Simulation summary

According to r2SCAN, Ta5W4Mo (P4/mmm, No. 123) has a formation energy from the elements of -0.12 eV/atom.

At the PBEsol level, KRb2TiCl6 (R-3, No. 148) shows a formation energy from the elements of -1.90 eV/atom.

At the optB88-vdW level, Pb4Sn3S7 (R3m, No. 160) shows a formation energy from the elements of -0.69 eV/atom.

At the r2SCAN level, La4AsN3 (Pm-3m, No. 221) shows a formation energy from the elements of -1.31 eV/atom.

According to PBEsol, NaLuO2 (R-3m, No. 166) has a formation energy from the elements of -2.85 eV/atom.

At the PET-OMat-S (machine-learned potential) level, InAl4As3Sb2 (C2) shows a formation energy from the elements of -0.30 eV/atom.

According to WC, Sr2AgPdNi4Au4 (C2, No. 5) (remark: doubtful: it includes the strain energy of another functional's geometry) has a formation energy from the elements of -0.22 eV/atom.

According to r2SCAN, La3Pd6Zn2Al (P-3m1, No. 164) has a formation energy from the elements of -0.72 eV/atom.

At the PET-MAD-S 1.6 (machine-learned potential) level, a two-dimensional (2D) nanosheet of PtSSe (C2/m, No. 12) (1 monolayer) (remark: doubtful: it includes the strain energy of another functional's geometry) shows a formation energy from the elements of -0.44 eV/atom.

At the HSE06 level, Sr6LiMgIn4 (C2/m, No. 12) shows a formation energy from the elements of -0.33 eV/atom.

According to PET-MAD-S 1.6 (machine-learned potential), Ag8SbP2 (C2/m, No. 12) has a formation energy from the elements of 0.13 eV/atom.

At the LDA level, a sheet of Sb2Te3 (P-3m1) (1 layer) (remark: doubtful: it includes the strain energy of another functional's geometry) shows a formation energy from the elements of -0.04 eV/atom.